{"compound": "MgY2S3", "space_group": "P-3m1", "system": "neutral S vacancy (next to 6 Y), 24-atom cell", "method": "LDA", "N(E) within ~0.4 eV of E_F [states/eV per atom]": 0.357}
{"compound": "CrRu5", "space_group": "Cm", "system": "neutral Cr-on-Ru antisite (site 1 of 5), 36-atom cell", "method": "HSE06", "N(E) within ~0.4 eV of E_F [states/eV per atom]": 0.720}
{"compound": "tetragonal Ni12Co3Fe", "space_group": "P4/mmm, #123", "system": "Mn incorporated on the Co sublattice (site 1 of 2), doped with 16.7% manganese", "method": "optPBE-vdW", "N(E) within ~0.4 eV of E_F [states/eV per atom]": 1.248, "spin polarization near the Fermi level [%]": -65.55, "total spin magnetic moment of the cell [Bohr magnetons]": 32.09, "highest spin moment of any atom [Bohr magnetons]": 3.221}
{"compound": "tetragonal AlPt7Ge2", "space_group": "I4/mmm, #139", "system": "Sn incorporated on the Ge sublattice, 1-in-6 replacement", "method": "PBEsol", "N(E) within ~0.4 eV of E_F [states/eV per atom]": 0.418}
{"compound": "rhombohedral Sn2GaCuO6", "space_group": "R3, #146", "method": "AM05", "N(E) within ~0.4 eV of E_F [states/eV per atom]": 0.625}
{"compound": "Zr4AlC2Sb", "space_group": "P-6m2", "method": "LAK", "N(E) within ~0.4 eV of E_F [states/eV per atom]": 0.375}
{"compound": "SrPdIn4", "space_group": "P21/m", "system": "Ni substituting for Pd, 1 in 4", "method": "HSE12", "N(E) within ~0.4 eV of E_F [states/eV per atom]": 0.318}
{"compound": "hexagonal IrY4Si7", "space_group": "P-6m2, #187", "system": "pair in the middle configuration", "method": "OFR2", "remark": "doubtful", "N(E) within ~0.4 eV of E_F [states/eV per atom]": 0.361}
{"compound": "tetragonal CuCo2Ta", "space_group": "P4/mmm, #123", "system": "Zr incorporated on the Ta sublattice, 1-in-8 replacement", "method": "r2SCAN", "remark": "doubtful: the average over energy may be far from the value at the Fermi level itself, and can even change the other way", "N(E) within ~0.4 eV of E_F [states/eV per atom]": 0.393}
{"compound": "hexagonal Mo2WZrS8", "space_group": "P-6m2, #187", "system": "As incorporated on the S sublattice (site 1 of 4), 1-in-24 replacement", "method": "r2SCAN+SOC", "remark": "doubtful: the cells may differ in a second way, such as a distortion that only some of them made, so their differences needn't come from the stated change", "N(E) within ~0.4 eV of E_F [states/eV per atom]": 0.184}
{"compound": "trigonal Ga2Cu2ScMg", "space_group": "P-3m1, #164", "method": "r2SCAN", "N(E) within ~0.4 eV of E_F [states/eV per atom]": 0.400}
{"compound": "Ca2Zn2In", "space_group": "P4/mbm", "method": "LDA", "N(E) within ~0.4 eV of E_F [states/eV per atom]": 0.596}
{"compound": "NiAs-type ScTe", "space_group": "P63/mmc", "system": "Mo substituting for Sc, 1 in 24", "method": "PBEsol", "N(E) within ~0.4 eV of E_F [states/eV per atom]": 0.791}
{"compound": "hexagonal SnInSc4C2", "space_group": "P-6m2, #187", "system": "La incorporated on the Sc sublattice (site 1 of 2), 1-in-16 replacement", "method": "r2SCAN+D3(BJ)-ATM+SOC", "N(E) within ~0.4 eV of E_F [states/eV per atom]": 0.388}
{"compound": "tetragonal ZnAu9Mg2", "space_group": "P4/mmm, #123", "system": "Hg incorporated on the Au sublattice (site 1 of 4), 1-in-18 replacement", "method": "HSE06", "remark": "doubtful", "N(E) within ~0.4 eV of E_F [states/eV per atom]": 0.232}
{"compound": "hexagonal GaScMg", "space_group": "P6_3/mmc, #194", "method": "HSE12s", "N(E) within ~0.4 eV of E_F [states/eV per atom]": 0.238}
{"compound": "tetragonal Co4Fe3Si", "space_group": "I4/mmm, #139", "system": "neutral Co-site vacancy, supercell of 32 atoms", "method": "r2SCAN", "N(E) within ~0.4 eV of E_F [states/eV per atom]": 0.310, "spin polarization near the Fermi level [%]": -5.61, "total spin magnetic moment of the cell [Bohr magnetons]": 60.36, "highest spin moment of any atom [Bohr magnetons]": 3.166}
{"compound": "triclinic Zr4Hf4Sc3", "space_group": "P-1, #2", "method": "r2SCAN+SOC", "N(E) within ~0.4 eV of E_F [states/eV per atom]": 1.297}
{"compound": "cubic CuV3", "space_group": "Pm-3n, #223", "system": "neutral Cu-site vacancy, supercell of 32 atoms", "method": "r2SCAN", "N(E) within ~0.4 eV of E_F [states/eV per atom]": 1.233, "spin polarization near the Fermi level [%]": 11.09, "total spin magnetic moment of the cell [Bohr magnetons]": 9.412, "highest spin moment of any atom [Bohr magnetons]": 0.406}
{"compound": "orthorhombic GaTa3C", "space_group": "Cmcm, #63", "system": "Mo incorporated on the Ta sublattice (15-fold site), 1-in-18 replacement", "method": "r2SCAN", "N(E) within ~0.4 eV of E_F [states/eV per atom]": 0.363}
{"compound": "hexagonal Sn2V", "space_group": "P6_222, #180", "method": "PBEsol", "N(E) within ~0.4 eV of E_F [states/eV per atom]": 0.677, "spin polarization near the Fermi level [%]": 7.59, "isotropic shear modulus μ (Hill approximation) [GPa]": 63.48, "Hill-averaged Young's modulus [GPa]": 159.0, "elastic stiffness c11 [GPa]": 185.2, "elastic stiffness c12 [GPa]": 64.78}
{"compound": "trigonal Ti2ZrN3", "space_group": "P-3m1, #164", "system": "Pb incorporated on the Zr sublattice, 1-in-8 replacement", "method": "PBEsol", "N(E) within ~0.4 eV of E_F [states/eV per atom]": 0.383}
{"compound": "orthorhombic Ag3Y4Ca2", "space_group": "Amm2, #38", "method": "r2SCAN+rVV10", "N(E) within ~0.4 eV of E_F [states/eV per atom]": 0.881}
{"compound": "tetragonal Ga4V2Mg", "space_group": "I4/mmm, #139", "method": "optB88-vdW", "N(E) within ~0.4 eV of E_F [states/eV per atom]": 0.593}